When FePd₂Ni₅ [I4/mmm, tetragonal] is calculated with HSE, the density of states within about 0.2 eV of the Fermi energy is 0.245 states/eV per atom, the degree of spin polarisation around EF is -16.06 % and the maximum site-projected spin moment is 3.486 μB.
We ran MS-B86bl on a (101̄1)-cut slab of IrRh₂In₄ (about 8 Å thick (on the ordered crystal's own axes)) and found that its density of states within about 0.2 eV of the Fermi energy is 0.620 states/eV per atom.
When a (10-10) film of BaCa3Pd (about 14 Å thick (on the ordered crystal's own axes), with La for the outermost Ba) is calculated with HSE, the density of states within about 0.2 eV of the Fermi energy is 0.877 states/eV per atom.
We ran GGA-PBEsol on the (101) surface of SrRuGa [P4/nmm] (3.8 Å film) and found that its density of states within about 0.2 eV of the Fermi energy is 0.608 states/eV per atom.
We ran r²SCAN on Sr₂Ir [Fm3̄m, cubic] and found that its density of states within about 0.2 eV of the Fermi energy is 0.886 states/eV per atom and its avg. Fermi velocity vF is 3.569 10⁵ m/s.
When a (110)-oriented surface of ScHfZn₂ [Fm3̄m, cubic] (6.9 Å film) is calculated with GGA-PBEsol, the density of states within about 0.2 eV of the Fermi energy is 0.985 states/eV per atom.
When the (010) surface of AgAuCuSn [P21/m] (9.0 Å film) is calculated with r²SCAN, the density of states within about 0.2 eV of the Fermi energy is 0.311 states/eV per atom.
When ScZr₃Ru₄ [R3̄m, rhombohedral] is calculated with vdW-DF-C09, the density of states within about 0.2 eV of the Fermi energy is 0.308 states/eV per atom.
We ran DFT-LDA on a (100)-cut slab of Ta₄N₅ (about 14 Å thick, with O for the outermost N) and found that its density of states within about 0.2 eV of the Fermi energy is 0.324 states/eV per atom.
We ran r²SCAN on the (010) surface of YbPd2Si [Pnma] (3.4 Å film) (remark: doubtful) and found that its density of states within about 0.2 eV of the Fermi energy is 3.768 states/eV per atom.
When a (110)-oriented surface of ordered TiIn₀.₅Al₀.₅ [P4/mmm, tetragonal] (6.1 Å film) is calculated with r²SCAN, the density of states within about 0.2 eV of the Fermi energy is 1.130 states/eV per atom.
We ran HSE on a (110)-oriented surface of Ta₂MoMn [P4/mmm, tetragonal] (4.4 Å film) and found that its density of states within about 0.2 eV of the Fermi energy is 0.669 states/eV per atom, its degree of spin polarisation around EF is -43.91 % and its maximum site-projected spin moment is 3.802 μB.
We ran HSE on ScTi₄Rh₅ [P4/mmm, tetragonal] and found that its density of states within about 0.2 eV of the Fermi energy is 0.679 states/eV per atom.
We ran r²SCAN on Y₃Ni₂Zn [P4/mmm, tetragonal] and found that its density of states within about 0.2 eV of the Fermi energy is 0.694 states/eV per atom.
We ran HISS on Pt4AgCu5 [P4/mmm] and found that its density of states within about 0.2 eV of the Fermi energy is 0.308 states/eV per atom.
We ran HSE on a (001)-oriented surface of NiTi [P2₁/m, monoclinic] (9.3 Å film) and found that its density of states within about 0.2 eV of the Fermi energy is 0.352 states/eV per atom.
We ran GGA-PBEsol on a (100)-oriented surface of Au₄In [I4/m, tetragonal] (13.2 Å film) and found that its density of states within about 0.2 eV of the Fermi energy is 0.255 states/eV per atom.
We ran PBEsol+SOC on a (110)-oriented surface of TiAu₃Zn₂ [P4/mmm, tetragonal] (4.3 Å film) and found that its density of states within about 0.2 eV of the Fermi energy is 0.614 states/eV per atom, its maximum site-projected spin moment is 0.977 μB and its largest single-atom μ_orb (magnitude) is 0.039 μB.
We ran HSE on a (112̄0)-oriented surface of SrYAu₂Zn₂ [P3̄m1, trigonal] (9.1 Å film) (remark: doubtful) and found that its density of states within about 0.2 eV of the Fermi energy is 0.614 states/eV per atom.
We ran WC on a (112̄0)-oriented surface of Rb₂RhF₆ [P3̄m1, trigonal] (8.8 Å film) and found that its density of states within about 0.2 eV of the Fermi energy is 0.800 states/eV per atom, its degree of spin polarisation around EF is -95.85 % and its maximum site-projected spin moment is 0.713 μB.
We ran DFT-LDA on a (0001)-oriented surface of Ni₃Cu₂Al [P3̄m1, trigonal] (18.5 Å film) and found that its density of states within about 0.2 eV of the Fermi energy is 0.884 states/eV per atom.
When the (110) surface of ZrAuZn2 [F-43m] (9.1 Å film) is calculated with r²SCAN, the density of states within about 0.2 eV of the Fermi energy is 0.456 states/eV per atom.
We ran r2SCAN+D3(BJ) on CuAl₄ [R3̄m, rhombohedral] and found that its density of states within about 0.2 eV of the Fermi energy is 0.343 states/eV per atom.
When a (100)-cut slab of Ca₂MgPt₂ (about 9 Å thick, with Ba for the outermost Ca) is calculated with MGGAC (remark: doubtful), the density of states within about 0.2 eV of the Fermi energy is 0.439 states/eV per atom.